Crystal & Case & Functional & Remark & Isotropic ¹¹⁵In HFCC [MHz] & Smallest-magnitude principal value of the ¹¹⁵In hyperfine tensor [MHz] & Principal ¹¹⁵In hyperfine coupling constant of intermediate magnitude [MHz] & ¹¹⁵In A-tensor principal value (largest by absolute value) [MHz] \\
\hline
amorphous InGaZnO4 of low density (4.75 g/cm³) & In atom (neighbours O at 2.05, 2.09, 2.10 and 2.16 Å; H at 2.25 Å; nearest metal Ga at 3.23 Å; 2.25 Å from the defect) at an O vacancy holding one H (charge 0; as H on metal; the missing O was bonded to 2 In and 1 Ga; nearest metals Ga at 1.6 Å, In at 2.3 Å, In at 3.2 Å, Ga at 3.3 Å and In at 3.6 Å) & HSE06 on r2SCAN geometries & not checked against measurements; a learned potential made the glass; this method's Ga and In couplings were 30 to 70% too small in two measured radicals; the isotropic part lacks core polarization; this form is never the stable one in HSE06 & 296 & 289 & 289 & 311 \\